Calculated properties

ScAlNb2O8 in C222, No. 21, +2.4% biaxial strain in the (010) plane by DFT-PBEsol (remark: doubtful) -> electron effective mass m* 0.48 mₑ
MgZn6O7 in Cm, No. 8, +1.5% biaxial strain in the (001) plane by RPBE -> electron effective mass m* 0.19 mₑ
Rh2O3(II)-type In2O3, +1.5% biaxial strain in the (001) plane by DFT (r2SCAN) -> electron effective mass m* 0.17 mₑ; vs observed: unstrained In2O3 (cubic, Ia-3): electron mass = 0.3 m_e
AgScPBr in R3m by DFT-PBE (remark: doubtful) -> electron effective mass m* 1.32 mₑ
BaSrZr2O6 in Pmm2, -3% uniaxial strain along [100] by DFT-PBEsol -> electron effective mass m* 0.72 mₑ
Na3AgH4O4 in Cm, -2.25% uniaxial strain along [010] by DFT-PBEsol -> electron effective mass m* 0.42 mₑ
NaMnBi in P4/nmm, +0.75% biaxial strain in the (110) plane by DFT (LDA) -> electron effective mass m* 1.23 mₑ
rhombohedral RbGeI3 in R3m, No. 160, +3% biaxial strain in the (10-10) plane by rSCAN (remark: doubtful: the k-mesh, or the interpolation on it, may be too coarse) -> electron effective mass m* 0.36 mₑ
CdPbO2 in P4mm, No. 99 by vdW-DF-C09 -> electron effective mass m* 0.57 mₑ
ordered SrZr0.5Ti0.5O3 in I4/m, No. 87, -1.5% uniaxial strain along [110] by rev-vdW-DF2 -> electron effective mass m* 0.77 mₑ
ordered W0.5Mo0.5Se2, isolated sheet, +2% biaxial strain in its plane by DFT-PBEsol -> electron effective mass m* 0.38 mₑ
RbLuSbI in R3m, No. 160, at 4 GPa by DFT-PBEsol -> electron effective mass m* 0.50 mₑ
ZrSiO4 in P2, No. 3 by DFT (r2SCAN) -> electron effective mass m* 2.04 mₑ
perovskite RbMnF3 in Pm-3m, +2% biaxial strain in the (001) plane, other dimensions held by DFT-PBEsol -> electron effective mass m* 0.47 mₑ
InGa2P3 in I-4m2, No. 119 by PBE+D3(BJ) -> electron effective mass m* 0.10 mₑ
Al3PAs2 in P3m1 by PBE+D3 -> electron effective mass m* 0.33 mₑ
MgCd4ZnS6 in P3m1, No. 156, +1.2% biaxial strain in the (10-10) plane by DFT-PBEsol -> electron effective mass m* 0.15 mₑ
AlTaO4 in Pbcn, -2% biaxial strain in the (100) plane by DFT-PBE -> electron effective mass m* 0.92 mₑ
HfPtS2Se2, isolated sheet by DFT-PBEsol -> electron effective mass m* 0.34 mₑ
BaAg2GeS4 in I-42m, No. 121 by DFT-PBE -> electron effective mass m* 0.20 mₑ
Hf3N2O3 in Cmcm, No. 63, at 4 GPa by rSCAN (remark: doubtful: the result may have an error that comes from the set-up or the analysis) -> electron effective mass m* 1.25 mₑ
YScAl4N6 in Cm, No. 8, -1.5% biaxial strain in the (001) plane by DFT (r2SCAN) -> electron effective mass m* 0.46 mₑ
SrPbTi2O6 in P4/mmm, No. 123, -2% biaxial strain in the (001) plane by DFT-PBEsol (remark: doubtful) -> electron effective mass m* 0.60 mₑ
Bi2FeInO6 in R3 by DFT-PBE -> electron effective mass m* 2.22 mₑ
Nb2O5 in Pmmn, No. 59, +2.25% biaxial strain in the (010) plane, other dimensions held by r²SCAN+rVV10 -> electron effective mass m* 0.79 mₑ; vs observed: unstrained Nb2O5 (phase not stated): electron mass = 3 m_e (density-of-states)
hexagonal La2O3 in P-3m1 by DFT-PBEsol (remark: doubtful) -> electron effective mass m* 1.27 mₑ
Ga2InN3 in R3, No. 146, +1.6% uniaxial strain along [0001] by DFT (r2SCAN) -> electron effective mass m* 0.12 mₑ
Ba3ZrTi2O9 in Pmm2, at 6 GPa by DFT-PBEsol -> electron effective mass m* 0.71 mₑ
Cd2HgF6 in P-3m1, +3% biaxial strain in the (0001) plane by DFT (r2SCAN) -> electron effective mass m* 0.42 mₑ
Ag2HgSiTe4 in I-42m by DFT (r2SCAN) (remark: doubtful: the gap is so narrow that the bands may be inverted) -> electron effective mass m* 0.04 mₑ
alpha-NaS in P-62m, -3% uniaxial strain along [1-100], other dimensions held by DFT-PBE -> electron effective mass m* 0.38 mₑ
ordered Mg0.375Cd0.375Zn0.25S in C2/m, No. 12, at 6 GPa by GLLB-SC (remark: doubtful) -> electron effective mass m* 0.31 mₑ